Simulation summary

PtLuSi (Pnma), DFT-r2SCAN optimised structure, b_0 < a_0 < c_0 | r²SCAN with spin–orbit coupling | ρ₀λ product along a (constant mean free path approximation): 29.1 ×10⁻¹⁶ Ω m² | ρ₀λ product along b (constant mean free path approximation): 10.3 ×10⁻¹⁶ Ω m² | ρ₀λ product along c (constant mean free path approximation): 29.7 ×10⁻¹⁶ Ω m² | ρ_0λ from the directionally averaged conductivity in the constant-mean-free-path approximation: 18.2 ×10⁻¹⁶ Ω m²
Rh6Ti2B (Fm-3m), r2SCAN lattice parameters and atomic positions | GGA-PBEsol | ρ₀λ figure of merit in the constant-mean-free-path approximation: 10.9 ×10⁻¹⁶ Ω m²